the gas-phase dissociation TaMeCl → TaCl + CH3; CCSD(T)//ωB97X-D3(BJ) (remark: not checked against measurements; includes a large, rough spin-orbit shift; a ground state's spin is unsure); bond dissociation energy at 0 K: 2.88 eV